Task: estimate the HSE06 (relaxed in HSE06) result for H_O (one H on an O site) in amorphous In-Ga-Zn oxide with In:Ga:Zn = 3:1:2 (site mean, EF set to the CBM, μ values = ½E(O₂) and ½E(H₂)) (remark: a learned potential made the glass; not checked against measurements; some of its traps are shallow in r2SCAN, and may ionise in a larger cell).
Answer: formation energy of the defect in the -1 charge state 4.66 eV

Q: What does transition-state theory on rev-vdW-DF2//r2SCAN+rVV10 give for the reaction N-H* + MoO2Br2 → N-MoO2Br* + HBr on amorphous Si₃N₄ surface with 4.3 NH₂ nm⁻² and 4.3 NH nm⁻² (in-plane cell area 1.16 nm², pressure of the gas 10 Pa) (remark: this method missed its lab check on sticking probabilities; its edge-sharing tetrahedra may be unusually reactive; one patch of a glass that a learned potential made; the adsorbed by-product has given its proton to another atom; the slab has a lower form; with estimated vibrations)?
A: The log10(r_net / s⁻¹) per site at 150 °C, competing reactions neglected is 2.4, the log10(r_net / s⁻¹) per site at 250 °C, competing reactions neglected is 2.9, the log10(r_net / s⁻¹) per site at 350 °C, competing reactions neglected is 2.7 and the log10(r_net / s⁻¹) per site at 450 °C, competing reactions neglected is 2.5.